DFT results

r2SCAN gives Hf₂Mn₂Fe₂Si₅ (Ibam, No. 72) a max. atomic moment of 2.60 μB, a magnetisation μ0M of 0.00 T, an abs(P(EF)) of 0.00 % and an energy change from FM to the most stable non-FM ordering of -52 meV per magnetic atom.